Ga6N5P (Cm) / GFN1-xTB (tight binding) / shear modulus (Hill average) 44.91 GPa / Young's modulus (Hill average) 114.8 GPa / Poisson's ratio (Hill average) 0.278 / Vickers hardness (empirical estimate) 6.781 GPa / longitudinal speed of sound in a polycrystal 5.438 km/s / transverse speed of sound in a polycrystal 3.015 km/s
W2N (P-31m), on the lattice of Ta2N / DFT (PBE) (remark: doubtful) / density of states within about 0.2 eV of the Fermi level 0.564 states/eV per atom
TiSiO4 (titanium orthosilicate) (Cc) / MACE-MPA-0 (machine-learned potential) / highest zone-centre vibration of the computed cell 1042 cm⁻¹
In7GaTe4Se4 (Pm), +2% uniaxial strain along [100] / MACE-MPA-0+D3(BJ) (machine-learned potential) / volume 32.2 Å³ per atom